Simulation summary

Compound	Symmetry	Case	Theory	Remark	Result	measured
Sn<sub>4</sub>SSe<sub>7</sub>	P3m1	-	hybrid DFT (HSE06)	-	calculated smallest direct gap 1.224 eV	-
MgAl<sub>2</sub>GeN<sub>4</sub>	I-42m	-	MN15	-	calculated band gap 6.2 eV	-
TiGaSi	Cmcm	-0.8% uniaxial strain along [010]	DFT (PBEsol)	-	volume 15 Å³ per atom	-
Rb<sub>2</sub>AlGaSiGe	Cm	-	GW (G₀W₀@r²SCAN)	-	calculated band gap 0.4 eV	-
Ge<sub>3</sub>Si<sub>2</sub>	I4<sub>1</sub>/amd	-	hybrid DFT (HSE06)	-	calculated band gap 0.9 eV	Si0.4Ge0.6 (alloy, amorphous): optical gap = 1.41 eV (film, hydrogenated alloy)
Be2Cd2S3Te	R3m	-	PET-OMat-S (machine-learned potential)	without LO-TO splitting	highest zone-center phonon 589 cm⁻¹	-
Cu<sub>3</sub>Au<sub>2</sub>Sn	C2/m	-	DFT (PBEsol)	-	lowest optical phonon at the zone centre (negative if imaginary) 69.93 cm⁻¹	-
GaAl4N2As3	R3m	-	hybrid DFT (HSE06)	-	density of states within about 0.2 eV of the Fermi level 0.028 states/eV per atom	-